{"compound": "α-cristobalite SiO2(101) with 4.9 Si-H per nm²", "system": "etch step (*O)3SiH + H2O(g) → (*O)3Si(OH) + H2(g) (H2O replacing H), computational cell spanning 1.63 nm² in the surface plane", "method": "HSE06-D3(BJ)//r²SCAN+rVV10", "remark": "not checked against measurements", "energy change on adsorption of the intact reactant (negative if bound) [eV]": -0.21, "energy of reaction for infinitely separated reactants and products [eV]": -0.94, "reaction energy before product desorption (relative to isolated reactants) [eV]": -1.01, "desorption energy E_des of the volatile product [eV]": 0.08}
{"compound": "amorphous AlF3", "system": "reaction Al* + 3 F* + Sn(acac)2(g) → Al vacancy + AlF2(acac)(g) + SnF(acac)(g) at a top Al atom (originally bonded to 5 F), simulation cell with a 1.39 nm² cross-section parallel to the surface", "method": "RPBE//r²SCAN+rVV10", "remark": "r2SCAN+rVV10 missed its lab check on which materials etch; one site of one small amorphous model", "overall reaction energy per removed atom [eV]": 0.97}
{"compound": "Si3N4", "system": "recoiling N atom, β-Si3N4 structure, on a threefold axis, bonded to 3 Si, 182-atom cell at 0 K, kicked along [-0.17 -0.01 0.19 -1], 70° from pointing at a bonded neighbour, on a line that passes 1.2 Å from the N atom 3.8 Å ahead, one trajectory after a recoil of 15.7 eV", "method": "r²SCAN molecular dynamics", "kinetic energy of the primary knock-on atom at 2.29 fs [eV]": 14.69, "kinetic energy of the primary knock-on atom at 3.83 fs [eV]": 13.35, "kinetic energy of the primary knock-on atom at 5.4 fs [eV]": 11.77, "kinetic energy of the primary knock-on atom at 7.89 fs [eV]": 9.01, "kinetic energy of the primary knock-on atom at 11.66 fs [eV]": 4.82, "kinetic energy of the primary knock-on atom at 18.05 fs [eV]": 1.54}
{"compound": "hydroxylated monoclinic HfO2(-111), with 2.3 terminal OH and 2.3 bridging OH per nm²", "system": "C atom (in C4H10Al; bonded to 3 H and C; one of 2 alike) of the adsorbed product of the step O-H* + AlEt3 → O-AlEt2* + C2H6, coverage 0.76 per nm²", "method": "PBEsol ΔSCF on r²SCAN+rVV10 geometries", "remark": "its lab check passed, but had no case like this; the product may have lower forms", "binding energy E_b of the carbon 1s level with respect to the vacuum level of the surface without adsorbates (calibrated to one measured line) [eV]": 289.52}
{"compound": "C", "space_group": "Fd-3m", "system": "in compression along [111], other stresses relaxed", "method": "r2SCAN", "C–C distance for the most elongated neighbor pair under 22% compressive strain [Å]": 1.526, "C–C distance for the most elongated neighbor pair under 24% compressive strain [Å]": 1.532, "C–C distance for the most elongated neighbor pair under 26% compressive strain [Å]": 1.544, "C–C distance for the most elongated neighbor pair under 27.2% compressive strain [Å]": 1.561, "C–C distance for the most elongated neighbor pair under 27.7% compressive strain [Å]": 1.568, "C–C distance for the most elongated neighbor pair under 28% compressive strain [Å]": 1.574}
{"compound": "one N atom replacing one O atom in amorphous Ga-Zn oxide (Ga:Zn atomic ratio 2:1)", "system": "at the oxygen site bound to gallium at 1.83 and 1.94 Å and to zinc at 2.09 Å before defect formation", "method": "HSE06", "remark": "a learned potential made the glass; not checked against measurements, and a related check on crystals missed; a single hole may be bound too weakly; one site in one model", "(-1/0) level's depth below the conduction band minimum [eV]": 1.41, "(-1/0) level relative to the valence band maximum [eV]": 1.90}
{"compound": "SiF(ads) on Ir(111)", "method": "rev-vdW-DF2", "net Bader charge of the adsorbate [e]": 1.09, "ΔΦ (after minus before adsorption) at one adsorbate per 1.03 nm² [eV]": 0.06, "maximum harmonic vibrational wavenumber of the adsorbate [cm^-1]": 906}
{"compound": "TiBr4(ad) + H(ad) → TiBr3(ad) + HBr(ad) on TiSi2(021) (C49 phase, Si termination, a < c < b)", "method": "harmonic transition-state theory on optB88-vdW//rev-vdW-DF2", "remark": "the same calculation in rev-vdW-DF2 missed its lab check on barriers; the surface itself rearranges; probably too high; only an estimate, as no saddle converged", "common logarithm of the rate constant of the back reaction in s⁻¹ per site, at 300 °C and unit coverages": 10.6}
{"compound": "amorphous indium gallium zinc oxide with an atomic ratio of In:Ga:Zn = 1:3:2", "system": "O atom (of a hydroxyl; neighbours Ga at 1.85 Å (which has 4 O), Zn at 2.12 Å (5 O); H at 0.968 Å; 0.97 Å from the defect) at interstitial H (charge +1; as a hydroxyl; nearest metals Ga at 2.4 Å, Zn at 2.5 Å, Zn at 2.8 Å, Zn at 2.9 Å and Zn at 2.9 Å), broadened by 1 eV, energy scale aligned to the experimental peak of ZnO", "method": "r²SCAN with half a core hole", "remark": "such values missed their lab check; a learned potential made the glass", "onset energy of the oxygen K-edge NEXAFS spectrum at the 0.25 Mb level [eV]": 533.58, "E_centroid (O K-edge XAS, 528–548 eV) [eV]": 540.09, "energy of the 1st of 3 peaks in the oxygen K-edge X-ray absorption spectrum [eV]": 537.8, "O K-edge absorption peak energy (2nd of 3 peaks) [eV]": 540.0, "hν at O K-edge XAS peak 3 of 3 [eV]": 542.4}
{"compound": "N on O's site in amorphous InGaZnO4", "system": "at an O site originally bonded to Ga at 1.89 Å, Ga at 1.89 Å, In at 2.20 Å", "method": "HSE06 (relaxed in HSE06)", "remark": "a learned potential made the glass; not checked against measurements, and a related check on crystals missed; the RPA puts such levels lower in energy; one site in one model", "(-1/+1) level's depth below the conduction band minimum [eV]": 0.68}
{"compound": "CH2N* → CH2* + N* on Al/Ni-terminated NiAl(110)", "method": "optB88-vdW//rev-vdW-DF2", "remark": "the same calculation in rev-vdW-DF2 missed its lab check", "energy barrier for the surface reaction from the adsorbed initial state [eV]": 1.84}
{"compound": "Sc4BCl6", "space_group": "#55", "system": "DFT-r2SCAN optimised structure, c_0 < a_0 < b_0", "method": "LAK", "specific Sharvin conductance, (111) plane [×10¹⁵ S/m²]": 0.228}
{"compound": "Y3In5", "space_group": "#63", "system": "structure optimized with r2SCAN, axes chosen so that c > a > b", "method": "r²SCAN + SOC + Boltzmann transport with a constant relaxation time", "remark": "the same calculation in r2SCAN missed its lab check on Hall coefficients for a constant mean free path; the mean Hall coefficient's sign depends on the scattering that is assumed", "ordinary Hall effect (OHE) coefficient in a weak a-axis magnetic field at 295 K (negative for electrons) [×10⁻¹⁰ m³/C]": -1.17, "ordinary Hall effect (OHE) coefficient in a weak b-axis magnetic field at 295 K (negative for electrons) [×10⁻¹⁰ m³/C]": -5.79, "ordinary part of the weak-field Hall coefficient at 295 K for H//c (R_H < 0 if electron-like) [×10⁻¹⁰ m³/C]": -5.47, "ordinary ⟨R_H⟩ (295 K, B → 0, orientation average) [×10⁻¹⁰ m³/C]": -4.15}
{"compound": "Cu adatom on free-standing graphene with a H-passivated six-atom pore (one ring missing), one H on each of the 6 rim atoms", "method": "rev-vdW-DF2 on r²SCAN+rVV10 geometries", "remark": "the same calculation in r2SCAN+rVV10 missed its lab check; the top is a crossing of two electronic states", "E_TS (through-sheet penetration, free atom = 0) [eV]": 0.32, "energy relative to an adatom on the pristine sheet at the transition state for passing through [eV]": 0.71}
{"compound": "heavily doped InGaZnO4 (R3m) in which 3.1×10²¹ silicon atoms per cm³ replace 25% of the zinc atoms", "system": "non-SOC calculation, crystal with distinct Ga and Zn layers, ordered array of charge-neutral dopants, undoped lattice constants from r2SCAN", "method": "r2SCAN", "remark": "not checked against measurements", "free-electron density normalized to the dopant density (n/N_dop)": 2}
{"compound": "one Zn atom on free-standing monolayer 1H-WS2 with one W vacancy", "method": "RPBE on r²SCAN+rVV10 geometries", "remark": "the same calculation in r2SCAN+rVV10 missed its lab check", "E_bind at the most favourable binding site, free-atom reference, positive when bound [eV]": 1.97, "ΔE_min (ref. adatom on pristine sheet) [eV]": -2.09}
{"compound": "precursor complex in the gas-phase ligand metathesis of NbF5 with SiH(CH3)3 giving NbHF4 and SiF(CH3)3", "system": "calculated as a singlet", "method": "r²SCAN-D4//ωB97X-D3(BJ)", "remark": "not checked against measurements", "H(298 K) − ΣH(free reactants, 298 K) [kJ/mol]": -37.5}
{"compound": "Zr–Sb pair (neutral atoms, isolated)", "system": "lowest state found, head-on (180° c.m. scattering), c.m. energies", "method": "scalar-relativistic CCSD(T)", "remark": "not checked against measurements", "minimum internuclear distance at a collision energy of 1 eV [Å]": 2.058, "minimum internuclear distance at a collision energy of 30 eV [Å]": 1.538, "minimum internuclear distance at a collision energy of 100 eV [Å]": 1.229, "minimum internuclear distance at a collision energy of 300 eV [Å]": 0.952, "minimum internuclear distance at a collision energy of 1000 eV [Å]": 0.702, "minimum internuclear distance at a collision energy of 3000 eV [Å]": 0.4971}
{"compound": "α-Ga2O3", "system": "Al interstitial defect (Al_i), dopant-favourable growth limit, μ_Al − μ_Al(elemental) = -3.27 eV", "method": "r²SCAN with HSE06 band edges + a hydrogenic model with r²SCAN's band mass", "remark": "a lower state may be missing; not checked against measurements", "formation energy E_f of the defect with charge +2 for a Fermi level at the top of the valence band [eV]": -2.63, "formation energy E_f of the defect with charge +1 for a Fermi level at the top of the valence band [eV]": 1.93, "formation energy E_f of the defect with charge 0 for a Fermi level at the top of the valence band [eV]": 6.55}
{"compound": "BaPd5", "space_group": "#191", "system": "structure optimized with r2SCAN", "method": "r²SCAN + SOC + Boltzmann transport with a constant mean free path", "remark": "the same calculation in r2SCAN missed its lab check; a component's sign depends on the scattering that is assumed", "ordinary Hall effect (OHE) coefficient in a weak a-axis magnetic field at 295 K (negative for electrons) [×10⁻¹⁰ m³/C]": 0.642, "ordinary part of the weak-field Hall coefficient at 295 K for H//c (R_H < 0 if electron-like) [×10⁻¹⁰ m³/C]": 4.14, "ordinary ⟨R_H⟩ (295 K, B → 0, orientation average) [×10⁻¹⁰ m³/C]": 1.81}
{"compound": "MFM capacitor at V = 0 (film: Pca21 Hf0.5Zr0.5O2 (001), both electrodes: Mo (110))", "system": "8 cation planes thick, ordered alloy, bcc Mo strained to fit the film, abrupt single-domain model, polarization counted from cubic fluorite, with Ti in place of all the outermost cations at its top interface, polarized away from the top interface, at the interface that the polarization points away from", "method": "r²SCAN+rVV10", "remark": "not checked against measurements", "2D density of O(film)···Mo(electrode) close contacts [per nm²]": 22.7, "shortest O(film)–Mo(electrode) distance [Å]": 2.03, "average contact length d_avg from oxygen in the film to molybdenum in the electrode [Å]": 2.16, "2D density of Ti(film)···Mo(electrode) close contacts [per nm²]": 20.2, "shortest Ti(film)–Mo(electrode) distance [Å]": 2.79, "average contact length d_avg from titanium in the film to molybdenum in the electrode [Å]": 3.37}
{"compound": "gas-phase dissociation OiPr → iPr + O", "system": "parent molecule: isopropoxyl radical", "method": "ωB97M-V//ωB97X-D3(BJ)", "remark": "not checked against measurements", "bond strength (BDE, 0 K) [eV]": 3.97}
{"compound": "Cu", "space_group": "#225", "system": "free-standing 0.62 nm thick (111) film, [1-21] transport, 3 ML slab, 300 K", "method": "PBEsol on rescaled r²SCAN geometries", "remark": "not checked against measurements", "ballistic conductance normalised to width [G₀/nm]": 9.59, "ballistic conductance per unit area [×10¹⁵ S/m²]": 1.20, "ballistic conductance per unit area relative to bulk": 1.06, "bulk-normalized conductivity (CRTA, same τ as bulk)": 1.05}
{"compound": "zinc-blende ZnSe", "space_group": "F-43m", "system": "O on Se's site", "method": "r²SCAN with HSE06 band edges", "single stable charge state of the dopant [e]": 0.00}